Calculated properties

r2SCAN run on Ge3 Ir4 La2 Pd1 (space group P-4m2, no. 115) finished: real part of the dielectric function at 633 nm = 0.11, imaginary part of the relative permittivity at 633 nm = 19
r2SCAN run on Ca2NiGa7 (space group P-4m2) finished: real part of the dielectric function at 633 nm = 2.7, imaginary part of the relative permittivity at 633 nm = 30
r2SCAN run on Co2 Ga1 Ni2 (space group R-3m, no. 166) finished: real part of the dielectric function at 633 nm = -7.8, imaginary part of the relative permittivity at 633 nm = 20
r2SCAN run on CaYCu4 (space group Immm) finished: real part of the dielectric function at 633 nm = -11, imaginary part of the relative permittivity at 633 nm = 10
r2SCAN run on Al2 Ti1 Zn1 (space group P4/mmm, no. 123) finished: real part of the dielectric function at 633 nm = 9.4, imaginary part of the relative permittivity at 633 nm = 23
r2SCAN run on Hf5TaRh4 (space group P4/mmm) finished: real part of the dielectric function at 633 nm = -5.3, imaginary part of the relative permittivity at 633 nm = 13
r2SCAN run on In1 Pd4 Sc2 Y1 (space group R-3m, no. 166) finished: real part of the dielectric function at 633 nm = -3.8, imaginary part of the relative permittivity at 633 nm = 7.9
r2SCAN run on Sc3VO (space group P4/mmm) finished: real part of the dielectric function at 633 nm = 3.4, imaginary part of the relative permittivity at 633 nm = 15